DFT results

an extra Ta atom in organosilicate glass (SiCOH) with CH2 as a quarter of its bridges, charge 0, mean over cells by r2SCAN (remark: not checked against measurements; the glass is a bond-switching model; a lower path may be missing) -> migration barrier over 10 Å from the lowest-energy site 3.45 eV